SrMgAuGa2 (Imm2) by r²SCAN → Fermi-level DOS projected onto Sr 4d orbitals (per eV per Sr atom) 0.53, Fermi-level DOS projected onto Au 5d orbitals (per eV per Au atom) 0.074, Fermi-level DOS projected onto Ga 4s orbitals (per eV per Ga atom) 0.038, Fermi-level DOS projected onto Ga 4p orbitals (per eV per Ga atom) 0.47